{"compound": "TiSr₂KCl₈", "space_group": "P2/m, #10", "method": "r²SCAN+U+rVV10", "theoretical direct band gap [eV]": 1.76}
{"compound": "Cu₄Mg₇La₃", "space_group": "C2/m, #12", "method": "r2SCAN meta-GGA", "rigidity modulus [GPa]": 12.7, "Young modulus [GPa]": 35.0, "Poisson coefficient": 0.38, "theoretical density [g/cm^3]": 4.44, "B [GPa]": 48.6, "elastic anisotropy (universal index)": 1.7}
{"compound": "GaTiSbO6", "space_group": "P42nm", "method": "r2SCAN meta-GGA", "effective mass of electrons [m₀]": 1.10}
{"compound": "Ni15PtZn4", "space_group": "P4/mmm", "method": "r2SCAN meta-GGA", "average Bader volume of Ni [Å³]": 11.0, "average Bader volume of Pt [Å³]": 16.2, "average Bader volume of Zn [Å³]": 10.5}
{"compound": "Cs₂Se₄S", "space_group": "P1̄, #2", "method": "r²SCAN+rVV10", "m*_DOS (electrons) [m₀]": 1.4, "Nc at 300 K [cm⁻³]": 4e+19, "spacing of the two lowest CBs [eV]": 0.56, "effective mass of a hole (m*h) [m₀]": 1.5, "hole density-of-states effective mass [m₀]": 3.5, "effective density of states for holes at T = 300 K [cm⁻³]": 1.7e+20}
{"compound": "GaTi₂Ge", "space_group": "P2₁/m, #11", "method": "r2SCAN meta-GGA", "optical absorption per unit volume of a small spherical particle in water between 400 and 700 nm [μm²/μm³]": 15, "optical absorption per unit volume of a small spherical particle in water between 700 and 1350 nm [μm²/μm³]": 5.6}
{"compound": "Be₃ErP₃", "space_group": "R3̄, #148", "method": "r2SCAN meta-GGA", "m*_DOS (electrons) [m₀]": 1.8, "Nc at 300 K [cm⁻³]": 5.8e+19, "spacing of the two lowest CBs [eV]": 0.47, "effective mass of a hole (m*h) [m₀]": 0.34, "hole density-of-states effective mass [m₀]": 0.60, "effective density of states for holes at T = 300 K [cm⁻³]": 1.2e+19}
{"compound": "Bi₅Ba₅O₁₃", "space_group": "C2, #5", "method": "r²SCAN shifted to the HSE06 gap", "theoretical absorption onset relative to the band gap [eV]": 0.02, "absorption threshold for vertical transitions at α = 10 μm⁻¹ [eV]": 2.63, "589 nm absorption coefficient due to k-conserving transitions [per μm]": 6.7, "ideal solar conversion efficiency of a 0.5 micron thick PV cell without phonon-assisted absorption [%]": 30.0}
{"compound": "CeSrK₂F₈", "space_group": "I4̄m2, #119", "method": "HSE06 hybrid DFT", "theoretical direct band gap [eV]": 4.77, "theoretical E_gap with SO coupling [eV]": 4.60, "theoretical lowest direct bandgap including spin-orbit interaction [eV]": 4.62}
{"compound": "Ni₂Mg₄La", "space_group": "P4₂/mnm, #136", "method": "r2SCAN meta-GGA", "remark": "metallic, and in good metals electrons carry most of the heat", "B/G": 2.52, "longitudinal sound velocity [km/s]": 4.53, "shear wave velocity [km/s]": 2.31, "average sound velocity [km/s]": 2.59, "θ_Debye [K]": 283, "amorphous limit of the lattice thermal conductivity [W/(m K)]": 0.69}
{"compound": "MgSbSe₂Br", "space_group": "C2/m, #12", "method": "r²SCAN+rVV10", "enthalpy of formation [eV/atom]": -0.95}
{"compound": "IrNbCa", "space_group": "P4/nmm, #129", "method": "r2SCAN meta-GGA", "resistivity–mean free path product along the worst axis [×10⁻¹⁶ Ω m²]": 63.2}
{"compound": "Pt₆MnW", "space_group": "P4/mmm, #123", "method": "r2SCAN meta-GGA", "modulus of the Mn atomic spin moment with SO coupling [μB]": 4.23}
{"compound": "Eu₂SiS₄", "space_group": "P2₁/m, #11", "method": "r²SCAN shifted to the HSE06 gap", "long-wavelength index of refraction": 2.27, "ε∞": 5.14, "589 nm refractive index": 2.57, "optical birefringence (λ → ∞)": 0.127, "birefringence (λ = 589 nm)": 0.381, "absorption threshold for vertical transitions at α = 1 μm⁻¹ [eV]": 2.08}
{"compound": "Ir₄SrSi₂", "space_group": "P4₂/mnm, #136", "method": "r2SCAN meta-GGA", "free-carrier plasma frequency [eV]": 3.22, "rms Fermi velocity ⟨v_F²⟩^(1/2) [×10⁵ m/s]": 4.13, "figure of merit ρ0λ [×10⁻¹⁶ Ω m²]": 21.3, "ħω_p,min [eV]": 2.88, "largest principal plasma frequency [eV]": 3.82, "resistivity–mean free path product along the best axis [×10⁻¹⁶ Ω m²]": 15.0}
{"compound": "Ho₅O₁₀Te₂Cl₃", "space_group": "C2/m, #12", "method": "r²SCAN shifted to the HSE06 gap", "long-wavelength index of refraction": 1.96, "ε∞": 3.82, "589 nm refractive index": 2.00, "optical birefringence (λ → ∞)": 0.088, "birefringence (λ = 589 nm)": 0.097, "Abbe number (νd)": 34}
{"compound": "SrCuScS3", "space_group": "Cmcm", "method": "r2SCAN meta-GGA", "bulk modulus B0 [GPa]": 67}
{"compound": "K₃Mo₄O₁₃F·3H₂O", "space_group": "P1̄, #2", "method": "r2SCAN meta-GGA", "mean atomic volume [Å³/atom]": 13.1}
{"compound": "Ba₂B₂O₅", "space_group": "P2₁/c, #14", "method": "r2SCAN meta-GGA", "average Bader volume of Ba [Å³]": 25.4, "average Bader volume of B [Å³]": 1.8, "average Bader volume of O [Å³]": 17.3}
{"compound": "ordered Ba₀.₅Ca₀.₅CrO₄", "space_group": "P3̄m1, #164", "method": "r2SCAN meta-GGA", "electron mass m* in the basal (ab) plane [m₀]": 4.1, "electron effective mass along c [m₀]": 8.9}
{"compound": "Sn₂Ni₂Y", "space_group": "P4/nmm, #129", "method": "r2SCAN meta-GGA", "optical absorption per unit volume of a small spherical particle in water between 400 and 700 nm [μm²/μm³]": 19, "optical absorption per unit volume of a small spherical particle in water between 700 and 1350 nm [μm²/μm³]": 7.9}
{"compound": "Sn₃Cd₃La₂", "space_group": "Pmmm, #47", "method": "r2SCAN meta-GGA", "average partial charge on lanthanum by Bader partitioning [e]": 1.29, "average partial charge on cadmium by Bader partitioning [e]": -0.23, "average partial charge on tin by Bader partitioning [e]": -0.63}
{"compound": "AlCrO3", "space_group": "R-3", "method": "r2SCAN meta-GGA", "avg. spin mag. moment per Cr (own + induced) [μB]": 2.9}
{"compound": "AlZnAg₂Ba", "space_group": "Imm2, #44", "method": "r2SCAN meta-GGA", "mean atomic volume [Å³/atom]": 23.5}